amorphous InGaZnO4, O atom (bonded to 2 In and 2 Zn at 1.92 to 2.17 Å), defect-free, quenched sample 4 by r²SCAN with semicore states (remark: such values missed their lab check; a learned potential made the glass) => ¹⁷O NMR quadrupolar coupling parameter C_Q 0.84 MHz